[r2SCAN+rVV10] Ba3Sr2Ir (space group C2/c): bare plasma frequency ωpl = 1.57 eV, rms electron group velocity at EF = 2.29 ×10⁵ m/s, ρλ = 48.9 ×10⁻¹⁶ Ω m², minimum plasma energy ħω_p = 1.44 eV, largest principal plasma frequency = 1.73 eV, ρλ along the most favorable axis = 41.1 ×10⁻¹⁶ Ω m²
[r2SCAN] Rh4Sn6Y (space group I-42m): bare plasma frequency ωpl = 3.00 eV, rms electron group velocity at EF = 3.97 ×10⁵ m/s, ρλ = 23.9 ×10⁻¹⁶ Ω m², minimum plasma energy ħω_p = 2.50 eV, largest principal plasma frequency = 3.22 eV, ρλ along the most favorable axis = 21.2 ×10⁻¹⁶ Ω m²
[r2SCAN] BaSrZn2 (space group P4/mmm): bare plasma frequency ωpl = 4.32 eV, rms electron group velocity at EF = 5.86 ×10⁵ m/s, ρλ = 16.3 ×10⁻¹⁶ Ω m², minimum plasma energy ħω_p = 3.76 eV, largest principal plasma frequency = 4.57 eV, ρλ along the most favorable axis = 14.9 ×10⁻¹⁶ Ω m²
[r2SCAN] CuPd4Pt5 (space group P4/mmm): bare plasma frequency ωpl = 6.31 eV, rms electron group velocity at EF = 3.86 ×10⁵ m/s, ρλ = 6.11 ×10⁻¹⁶ Ω m², minimum plasma energy ħω_p = 5.50 eV, largest principal plasma frequency = 6.68 eV, ρλ along the most favorable axis = 5.38 ×10⁻¹⁶ Ω m²
[r2SCAN] AlGa2Ta (space group I-4m2): bare plasma frequency ωpl = 2.16 eV, rms electron group velocity at EF = 4.30 ×10⁵ m/s, ρλ = 56.9 ×10⁻¹⁶ Ω m², minimum plasma energy ħω_p = 1.88 eV, largest principal plasma frequency = 2.28 eV, ρλ along the most favorable axis = 55.1 ×10⁻¹⁶ Ω m²
[r2SCAN] Mg6SrY5 (space group Immm): bare plasma frequency ωpl = 2.99 eV, rms electron group velocity at EF = 3.44 ×10⁵ m/s, ρλ = 20.3 ×10⁻¹⁶ Ω m², minimum plasma energy ħω_p = 2.85 eV, largest principal plasma frequency = 3.15 eV, ρλ along the most favorable axis = 18.5 ×10⁻¹⁶ Ω m²
[r2SCAN] CrVW6 (space group Cmmm): bare plasma frequency ωpl = 6.31 eV, rms electron group velocity at EF = 7.45 ×10⁵ m/s, ρλ = 9.70 ×10⁻¹⁶ Ω m², minimum plasma energy ħω_p = 6.13 eV, largest principal plasma frequency = 6.47 eV, ρλ along the most favorable axis = 9.60 ×10⁻¹⁶ Ω m²
[r2SCAN] PtU (space group Cmcm): bare plasma frequency ωpl = 3.25 eV, rms electron group velocity at EF = 2.91 ×10⁵ m/s, ρλ = 15.1 ×10⁻¹⁶ Ω m², minimum plasma energy ħω_p = 2.38 eV, largest principal plasma frequency = 3.91 eV, ρλ along the most favorable axis = 10.7 ×10⁻¹⁶ Ω m²
[r2SCAN] Au5GaIn4 (space group P1): bare plasma frequency ωpl = 6.58 eV, rms electron group velocity at EF = 10.3 ×10⁵ m/s, ρλ = 12.3 ×10⁻¹⁶ Ω m², minimum plasma energy ħω_p = 6.26 eV, largest principal plasma frequency = 7.01 eV, ρλ along the most favorable axis = 11.2 ×10⁻¹⁶ Ω m²
[r2SCAN] ScAg2Bi (space group P4/mmm): bare plasma frequency ωpl = 4.07 eV, rms electron group velocity at EF = 6.86 ×10⁵ m/s, ρλ = 21.6 ×10⁻¹⁶ Ω m², minimum plasma energy ħω_p = 3.05 eV, largest principal plasma frequency = 4.49 eV, ρλ along the most favorable axis = 18.4 ×10⁻¹⁶ Ω m²
[r2SCAN+rVV10] La6Se5Zn (space group C2/m): bare plasma frequency ωpl = 2.51 eV, rms electron group velocity at EF = 3.71 ×10⁵ m/s, ρλ = 31.3 ×10⁻¹⁶ Ω m², minimum plasma energy ħω_p = 2.39 eV, largest principal plasma frequency = 2.58 eV, ρλ along the most favorable axis = 30.2 ×10⁻¹⁶ Ω m²
[r2SCAN] Ga4Mg4Sr (space group P42/nmc): bare plasma frequency ωpl = 2.66 eV, rms electron group velocity at EF = 4.45 ×10⁵ m/s, ρλ = 34.0 ×10⁻¹⁶ Ω m², minimum plasma energy ħω_p = 1.83 eV, largest principal plasma frequency = 3.00 eV, ρλ along the most favorable axis = 27.7 ×10⁻¹⁶ Ω m²